crystal, space group, case, theory, remark, result
monoclinic MgSn4Se5, C2/m, "Bi_Sn (site 2 of 2), 1/12 substitution", r2SCAN+rVV10, -, density of states within about 0.4 eV of the Fermi level 0.176 states/eV per atom
Ta2AlC, R3m, -, HISS, -, density of states within about 0.4 eV of the Fermi level 0.244 states/eV per atom
tetragonal YRuSn3(100) surface, I4mm, 7.0 Å thick, r²SCAN, doubtful: the cell's symmetry or starting geometry may have kept it from a lower structure, density of states within about 0.2 eV of the Fermi level 0.668 states/eV per atom
tetragonal Ti10PtSb5, I422, "neutral Ti_Sb (next to 10 Ti), supercell size: 32 atoms", HSEsol, -, density of states within about 0.4 eV of the Fermi level 0.587 states/eV per atom
tetragonal Ge3C2, I-4m2, "In_Ge (site 1 of 4), 3.33% In-doped", HSE06, -, density of states within about 0.4 eV of the Fermi level 0.073 states/eV per atom
VMo4Ge3, I4/mcm, "(101) surface, 6.5 Å film", PBEsol, -, calculated band gap 0.00 eV
tetragonal YRu2Ga2B, P4/mmm, "Pt_Ru, 1/8 substitution", PBEsol, -, density of states within about 0.4 eV of the Fermi level 0.365 states/eV per atom
orthorhombic Cd8SSe2Te5, Pmm2, "neutral Se_Te (site 1 of 3), supercell size: 32 atoms", r²SCAN, -, mean outward shift of the defect site's first shell of neighbours -0.133 Å; largest shift of a host atom 0.159 Å
trigonal Cr2NbMoN4, P3m1, -, HSE06, -, calculated band gap 0.00 eV
tetragonal MgRh5Zn4, P4/mmm, "Al_Zn (site 2 of 2), 1/16 substitution", HSE06, doubtful: it includes the strain energy of another functional's geometry, substitution energy -1.97 eV
monoclinic MgCd2Sn2Se5, Cm, "neutral V_Se (next to 3 Cd and 3 Mg), 30-atom supercell, referenced to the pure elements", PBEsol, doubtful: it relaxed to a cell whose proportions differ from the given one's by over 8%, defect formation energy 2.56 eV
Rb2ZnAsH, P21/m, "Ga substituting for Zn, 1 in 6", MACE-MPA-0 (machine-learned potential), -, substitution energy 0.25 eV